Simulation summary

C<sub>26</sub>H<sub>18</sub>Se<sub>2</sub> [P-1], under 0.5 GPa pressure | HSE06+D3(BJ) | computed smallest direct gap 2.657 eV
Sc<sub>4</sub>Te<sub>3</sub>S<sub>4</sub> [C2/m], keeping the Y<sub>4</sub>Te<sub>3</sub>S<sub>4</sub> lattice | OFR2 (remark: doubtful: a control may not isolate what it is meant to, or may not be quite as described) | computed smallest direct gap 0.831 eV
barium sulfide (BaS) [P6<sub>3</sub>/mmc] | HSE | computed smallest direct gap 3.165 eV | shear modulus (Hill average) 22.97 GPa | Young's modulus (Hill average) 58.45 GPa | elastic constant C11 67.48 GPa | elastic constant C12 31.51 GPa | elastic constant C13 22.18 GPa; vs measured: BaS (NaCl type, Fm-3m): smallest direct gap 3.94 eV (single crystal, 2 K, direct gap at X point)
ordered AlP<sub>0.2</sub>Sb<sub>0.8</sub> [I-4], under 1.5 GPa pressure | HSE | computed smallest direct gap 2.119 eV | hole mass (harmonic mean over directions) 0.260 m_e